Computed values

[RPBE//rev-vdW-DF2] SiHI* dissociation to SiI* and H* on C54-phase TiSi₂(131) with mixed Si/Ti termination (indexed with a < b < c) (remark: not checked against measurements): reaction energy for separately adsorbed reactants and products = -0.02 eV
[optB88-vdW//rev-vdW-DF2] cyclo[C(CH₃)CH₂CH₂CH₂CH₂]* → cyclo[C(CH₃)CH₂CH₂CH₂CH]* + H* on Rh(100) (remark: not checked against measurements): reaction energy for separately adsorbed reactants and products = -0.46 eV